Computed values

Q: What does r2SCAN on a learned potential's paths give for Ca migration by the interstitial mechanism in CaZrGeO5 (P-1) (charge: 2, path: the easiest)?
A: The barrier height for migration is 0.80 eV.

Task: estimate the r2SCAN with HSE06 band edges result for a H interstitial (H_i) in orthorhombic SrZrO3 (Pnma, No. 62) (defect formation energy minimized over growth conditions).
Answer: midgap formation energy 0.81 eV

Task: estimate the r²SCAN result for the (0001) surface of La3Pd2CuIn3 (P-62m) (ending in Pd2In3 over La3Cu).
Answer: workfunction 4.23 eV

Task: estimate the HSE06 result for the Si–vacancy complex (SiIn–VP) in InP (remark: shallow levels aren't counted).
Answer: highest stable charge state 3 e and lowest stable q 0 e

Task: estimate the HSE06 result for B-site Be (BeB) in Al7BN8 (Cm, No. 8) (remark: further charges may be stable).
Answer: ZPL energy for electron capture by the 0 charge state 4.29 eV, Franck-Condon shift dFC for capture of an electron by a center of charge 0 1.15 eV, ⟨ħω⟩ (e⁻ capture, initial q = 0) 70 meV, Huang–Rhys factor (lower bound) for electron capture in the 0 charge state 16.5, classical activation energy for non-radiative electron capture by a centre of charge 0 2.14 eV and free-to-bound emission peak (radiative electron capture, initial q = 0) 3.14 eV

Task: estimate the r2SCAN+rVV10 result for the (10-17) surface of SiAsTe3 (R-3, No. 148) (top layer Te, then Te (out of SiTe), Si (out of SiTe), As, Te and Te, from the bulk band edges).
Answer: VBM depth below vacuum 4.90 eV

Task: estimate the r²SCAN result for the (001) surface of MgTa2N4 (Cmcm, No. 63) (top layer half a plane of MgN, then N).
Answer: vertical relaxation of surface nitrogen (negative towards the centre of the slab) -0.04 Å and vertical relaxation of surface magnesium (negative towards the centre of the slab) -0.34 Å

Q: What does r²SCAN give for the neutral Si vacancy (VSi) in BaIr2Si2 (P21/c, No. 14) (4e site (0.44, 0.65, 0.69), under Si-rich conditions)?
A: The ΔEf without atomic relaxation is 4.07 eV and the change in total magnetic moment is 0.0 μB.